First-principles data

Crystal & Symmetry & Case & Theory & Remark & Result \\
\hline
P42/nmc tetragonal Hf$_{0.5}$Zr$_{0.5}$O$_{2}$, Sc on 6.25% of cation sites, compensating O vacancies on 1.56% of O sites & - & polar-phase (111) in-plane lattice, ε$_{∥}$ = 0%, this phase in its lowest-energy epitaxial orientation, single quasirandom Hf$_{15}$Zr$_{15}$Sc$_{2}$O$_{63}$ supercell & DFT (LDA) & the same calculation in r2SCAN+rVV10 missed its lab check & energy difference from the polar Pca2_1 film, E − E$_{film}$(Pca2_1) 20.0 meV per formula unit \\
a-SiO$_{2}$ slab with 4.1 surface OH per nm² & - & Si2H6 adsorbed, supercell area of 1.45 nm² & transition-state theory on r²SCAN+rVV10 & not checked against measurements; one patch of a glass that a learned potential made; the slab has a lower form & molecular desorption activation energy from the local Arrhenius slope at 250 °C 0.39 eV; log10 of the prefactor of molecular desorption in s⁻¹ at 250 °C 15.4; log10 of the first-order rate constant for molecular desorption in s⁻¹ at 150 °C 10.7; log10 of the first-order rate constant for molecular desorption in s⁻¹ at 250 °C 11.6; log10 of the first-order rate constant for molecular desorption in s⁻¹ at 350 °C 12.2; log10 of the first-order rate constant for molecular desorption in s⁻¹ at 450 °C 12.6 \\
aluminum & Fm$\bar{3}$m, No. 225 & one oxygen atom captured by a single vacancy & PBEsol on rescaled r²SCAN geometries & not checked against measurements & log10 of the vacancy concentration per host atom required to trap 50% of the O at 100 °C -1.4; log10 of the vacancy concentration per host atom required to trap 50% of the O at 400 °C -1.1; log10 of the vacancy concentration per host atom required to trap 50% of the O at 800 °C -0.9 \\
melt-quenched amorphous InGaZnO$_{4}$ (quench rate 270 K/ps) & - & Zn atom (bonded to 4 O at 1.91 to 2.05 Å), quenched sample no. 3, free of defects & r²SCAN with semicore states & such values missed their lab check; a learned potential made the glass; the sign means little, as η is near 1 & ⁶⁷Zn quadrupolar coupling constant C_Q 10.7 MHz \\
clean Si(001)-2×1 & - & band of the rock of PH2 bonded to Ge (one mode per cell) at the reacting site after the step PH3(g) → PH2* + H* (at the two atoms of one dimer (bare Ge and bare Ge)), 2.4 nm² cell & rev-vdW-DF2 & the product may have lower forms & harmonic wavenumber 659 cm-1 \\
Bi$_{2}$S$_{6}$Ta$_{3}$ & P6$_{3}$/mcm, No. 193 & crystal structure from r2SCAN & PBEsol + Boltzmann transport with a constant relaxation time & the same calculation in r2SCAN missed its lab check on Hall coefficients for a constant mean free path & low-field Hall coefficient R$_{0}$ for H ∥ a at T = 295 K 11.5 ×10⁻¹⁰ m³/C; weak-field ordinary Hall constant at 295 K for a c-axis field (positive if hole-like) 49.1 ×10⁻¹⁰ m³/C; ordinary Hall effect (OHE) coefficient averaged over orientations at 295 K (weak field, negative for electrons) 24.1 ×10⁻¹⁰ m³/C \\
*CHCHCHCHCHO + *O → *CHCHCCHCHO + *OH on Cu(111) & - & - & RPBE//rev-vdW-DF2 & - & activation energy relative to the separately adsorbed reactants 0.80 eV \\
amorphous Al$_{2}$O$_{3}$ surface with OH at an areal density of 7.2 nm⁻² & - & surface O atom (bonded to H and 2 Al; accepting an H bond from O, donating an H bond to Cl; 2.5 Å below the adsorbate-free surface's top heavy atom) beside intact adsorbed TaCl5, θ = 0.90 nm⁻² & r²SCAN ΔSCF on r²SCAN+rVV10 geometries & its lab check passed, but had no case like this; one small patch, and a learned potential made the glass; the surface is metastable, as it has a lower form; a bond of the surface opens & O 1s XPS peak position on a binding-energy scale zeroed at the adsorbate-free surface's vacuum level and calibrated with one measured line 538.01 eV; O 1s CLS relative to the substrate component 1.98 eV; initial-state O 1s chemical shift referenced to the substrate signal 1.71 eV; relaxation contribution to the O 1s chemical shift with respect to the substrate peak 0.27 eV \\
Mo in place of one Co atom 2.1 Å below the Al/Co-terminated CoAl(110) surface & - & - & RPBE on rescaled rev-vdW-DF2 geometries & the same calculation in rev-vdW-DF2 missed its lab check on pure metals & Mo_Co defect formation energy (μ_Mo from solid Mo, μ_Co from ferromagnetic bulk Co) 1.65 eV; E$_{seg}$ (vs. equivalent site 4.1 Å deep, negative when this site is preferred) -0.56 eV \\
amorphous 3:2:1 indium-gallium-zinc oxide & - & O atom (bonded to 3 In and 1 Ga at 1.85 to 2.46 Å), quenched sample no. 1, free of defects & HSE06 on r²SCAN geometries & such values missed their lab check; a learned potential made the glass & nuclear quadrupole coupling constant C_Q of ¹⁷O 3.34 MHz \\
A-type lanthana & - & C atom occupying an O lattice site, site 1a, first shell 6 × La and 6 × O at 2.94 Å on average, μ$_{i}$ = μ$_{i}$(elemental) & hybrid DFT (HSE06) & not checked against measurements & defect formation energy ΔH$_{D}$,q (q = -1, E$_{F}$ = E$_{V}$) 11.30 eV; defect formation energy ΔH$_{D}$,q (q = -2, E$_{F}$ = E$_{V}$) 14.93 eV \\
Bi atom inserted into amorphous SiO$_{2}$ & - & q = +3, E$_{F}$ = E$_{g}$/2 above the VBM, average of the lowest-energy sites of all cells & DD-PBE0 on r²SCAN geometries & not checked against measurements; a learned potential made the glass & formation energy with μ_Bi set to the energy of an isolated Bi atom 3.49 eV \\